amorphous indium gallium oxide with an atomic In:Ga ratio of 1:1, O atom (bonded to 2 In and 1 Ga; 3.86 Å from the defect) at interstitial H (charge -1; as a hydroxyl; nearest metals Ga at 2.3 Å, In at 2.5 Å, In at 2.7 Å, In at 2.7 Å and In at 2.9 Å) | DFT-r2SCAN (remark: such values missed their lab check; a learned potential made the glass; metals trap two of the electrons, and in HSE06 such forms are almost never as stable as charge +1) | quadrupole coupling C_Q of ¹⁷O 5.26 MHz | field-gradient asymmetry η 0.54
amorphous InGaZnO4 cooled from the melt at 3 K/ps, O atom (bonded to 2 In and 1 Zn; 1.82 Å from the defect) at interstitial H (charge -1; as a hydroxyl; nearest metals In at 2.5 Å, In at 2.5 Å, In at 2.7 Å, Zn at 2.8 Å and Zn at 2.8 Å) | DFT-r2SCAN (remark: such values missed their lab check; a learned potential made the glass; it may ionize in a larger cell; metals trap two of the electrons, and in HSE06 such forms are almost never as stable as charge +1; includes a lasting rearrangement of the glass) | quadrupole coupling C_Q of ¹⁷O 2.95 MHz | field-gradient asymmetry η 0.57
amorphous mixed oxide of indium, gallium and zinc in the atomic proportions 2:2:1, O atom (bonded to 2 In and 1 Ga at 1.81 to 2.45 Å), defect-free, melt-quenched sample 6 | HSE06 on r²SCAN geometries (remark: such values missed their lab check; a learned potential made the glass) | quadrupole coupling C_Q of ¹⁷O 4.73 MHz
amorphous In2O3, O atom (bonded to 4 In; 2.17 Å from the defect) at an O vacancy holding two H (charge +2; as one H on metal and a hydroxyl; the missing O was bonded to 4 In; nearest metals In at 2.0 Å, In at 2.3 Å, In at 2.4 Å, In at 3.0 Å and In at 3.7 Å) | LAK on r²SCAN geometries (remark: such values missed their lab check; a learned potential made the glass) | quadrupole coupling C_Q of ¹⁷O -2.39 MHz
a-Ga2O3, O atom (bonded to 3 Ga; 3.75 Å from the defect) at interstitial H (charge +1; as a hydroxyl; nearest metals Ga at 2.4 Å, Ga at 2.5 Å, Ga at 2.6 Å, Ga at 2.6 Å and Ga at 2.7 Å) | HSE06 on r²SCAN geometries (remark: such values missed their lab check; a learned potential made the glass) | quadrupole coupling C_Q of ¹⁷O 4.38 MHz
amorphous mixed oxide of indium, gallium and zinc in the atomic proportions 2:1:2, O atom (bonded to 2 In and 2 Zn at 2.03 to 2.25 Å), defect-free, melt-quenched sample 4 | LAK on r²SCAN geometries (remark: such values missed their lab check; a learned potential made the glass; the sign means little, as η is near 1) | quadrupole coupling C_Q of ¹⁷O 2.95 MHz
amorphous mixed oxide of indium, gallium and zinc in the atomic proportions 1:3:2, O atom (bonded to 2 Ga and 1 Zn; 2.79 Å from the defect) at an O vacancy holding two H (charge +2; as one H on metal and a hydroxyl; the missing O was bonded to 2 Ga and 1 Zn; nearest metals Ga at 1.9 Å, Ga at 2.0 Å, Zn at 2.9 Å, Ga at 3.3 Å and Ga at 3.3 Å) | DFT-r2SCAN (remark: such values missed their lab check; a learned potential made the glass) | quadrupole coupling C_Q of ¹⁷O 5.12 MHz | field-gradient asymmetry η 0.30
amorphous mixed oxide of indium, gallium and zinc in the atomic proportions 2:1:1, O atom (bonded to 2 In, 1 Ga and 1 Zn; 3.83 Å from the defect) at interstitial H (charge -1; as a hydroxyl; nearest metals In at 2.6 Å, In at 2.6 Å, Ga at 2.6 Å, In at 3.0 Å and In at 3.1 Å) | DFT-r2SCAN (remark: such values missed their lab check; a learned potential made the glass; it may ionize in a larger cell; metals trap two of the electrons, and in HSE06 such forms are almost never as stable as charge +1; includes a lasting rearrangement of the glass; the sign means little, as η is near 1) | quadrupole coupling C_Q of ¹⁷O 4.33 MHz | field-gradient asymmetry η 0.95